First-principles data

* Ni adatom on free-standing monolayer 2H-MoSe2: rev-vdW-DF2 most stable charge with Fermi level in mid gap 0.00 e
* Ti(NH2)F* → Ti(NH2)* + F* on N/Ti-terminated TiN(100): rev-vdW-DF2 (remark: this method puts whole depositions too far uphill) reaction energy (each species adsorbed separately) 1.61 eV
* Sc adatom on free-standing graphene with a divacancy: r2SCAN+rVV10 (remark: this method missed its lab check) binding energy (at its deepest site, against the free atom, positive if bound) 5.89 eV, energy relative to the free atom (at the transition state for passing through) -4.81 eV, energy relative to bulk Sc (at its deepest site) -1.69 eV, energy relative to bulk Sc (at the transition state for passing through) -0.61 eV, energy relative to an adatom on the pristine sheet (at its deepest site) -4.33 eV, energy relative to an adatom on the pristine sheet (at the transition state for passing through) -3.25 eV
* CdS (F-43m), slip by 1/6[11-2] on (111), in the glide set, beside an intrinsic fault, as in twinning: LDA on r2SCAN geometries (remark: not checked against measurements) unstable stacking fault energy (relaxed only along the normal, relative to the perfect crystal) 701 mJ/m², fault energy after the whole slip (relaxed only along the normal, relative to the perfect crystal) -2.0 mJ/m²
* WOI adsorbed on W(110): detailed balance with unit sticking on r2SCAN+rVV10//rev-vdW-DF2 (remark: the same calculation in rev-vdW-DF2 missed its lab check on binding energies) log10 of the desorption rate constant in s⁻¹ (200 °C) -55.2, log10 of the desorption rate constant in s⁻¹ (300 °C) -42.3, log10 of the desorption rate constant in s⁻¹ (400 °C) -33.3
* isolated Ta atom on a suspended pristine 1H-WS2 monolayer: rev-vdW-DF2 on r2SCAN+rVV10 geometries (remark: not checked against measurements; assumes that the spin changes freely; a lower state that displaces an atom of the sheet isn't counted) barrier to pass through the sheet from its deepest site 2.66 eV
* zinc-blende indium monoarsenide (F-43m), S dopant on an As site (SAs), q = +1, n_def = 1 × 10²⁰ cm⁻³, no scattering by free carriers: r2SCAN + T-matrix and Boltzmann transport (remark: this method missed its lab check on dopants that give free carriers; the defect's scattering is probably a little low; the host's gap nearly or wholly closes in this functional) lattice thermal conductivity at 200 K 31.5 W/(m K), lattice thermal conductivity at 400 K 14.8 W/(m K), lattice thermal conductivity at 600 K 9.16 W/(m K)
* clean mixed-dimer InP(001)-(2×4) surface, reaction Al(CH3)3(g) → Al(CH3)2* + CH3* (dissociative adsorption; Al(CH3)2 goes to the P atom and CH3 to the In atom) at the two atoms of one dimer (bare In and bare P), 2.77 nm² supercell: r2SCAN+rVV10 length of the new Al-P bond in the product 2.30 Å, length of the new C-In bond in the product 2.20 Å